| Formula | Symmetry | System | Theory | Remark | Result |
|---|---|---|---|---|---|
| BaPt2As | I-42d | at 1 GPa | r2SCAN | - | relative change in volume ΔV/V_0 -1.303 % |
| ordered InP0.4As0.4Sb0.2 | I-4m2, no. 119 | - | LDA | - | average volume per atom 27.6 Å^3/atom |
| Sc2CuGa intermetallic | P4/mmm, no. 123 | - | r2SCAN | - | formation energy from the elements -0.49 eV/atom |
| tin arsenide (SnAs) | P63/mmc, no. 194 | - | PBEsol | - | lowest optical phonon frequency at Γ (imaginary shown as negative) 58.03 1/cm |
| BeCd2Hg2Te5 | P1 | - | mBEEF | - | formation energy from the elements -0.40 eV/atom |
| Ga3In3As2Sb4 | Pmm2, no. 25 | - | PET-OMAD-S (machine-learned potential) | - | lowest optical phonon frequency at Γ (imaginary shown as negative) 34.47 1/cm; directionally averaged lattice thermal conductivity κ_L at 300 K 6.375 W m-1 K-1; mean κ_lat of the monoisotopic crystal at T = 300 K 6.410 W m-1 K-1 |
| beta-ZrSi | Cmcm | - | rSCAN | - | density of states within about 0.2 eV of the Fermi energy 0.267 states/eV per atom; average v_F 5.089 10⁵ m/s |
| lanthanum titanium tin carbide (LaTi2SnC) | P4/mmm, no. 123 | - | HSE06 | doubtful: the cells may be in different spin or electronic states, so their differences needn't come from the stated change; without LO-TO splitting | highest Γ-point phonon frequency 481 1/cm |